Calculated properties

PBE0-D3(BJ)/SMD//B3LYP-D4 gives the aqueous cleavage of the Ge-H bond of GeH(GeH3)2-H (a cluster model of germanium) by OH⁻ with N(CH3)4⁺ (with 3 extra waters treated explicitly, 1 mol L⁻¹ preassembled etchant, direct pathway involving no adduct) (remark: this method missed its lab check; the change with temperature is unreliable; rough, as its top isn't a saddle; ωB97M-V's barriers for Ge and SiGe are far above those from measured etch rates) a log10 of the Eyring rate constant per bond (s⁻¹) at 80 °C and 1 M preassociated etchant of -4.9.